First-principles data

At the r2SCAN-L level, Sc4SnSbTe2 (P2/m) shows a D(E) averaged from about 0.2 eV below to about 0.2 eV above E_F of 0.353 states/eV per atom.
At the GGA-PBEsol level, MgY2SiO6 (R-3, No. 148) (remark: without LO-TO splitting) shows an ω_max(Γ) of 766 cm^-1.
At the r²SCAN level, Ti6Si2BC (C2/m) shows a D(E) averaged from about 0.2 eV below to about 0.2 eV above E_F of 0.610 states/eV per atom.
According to N12, LaCoSnN (P4/nmm, No. 129) has a magnetic moment per atom of 0.0 μ_B/atom.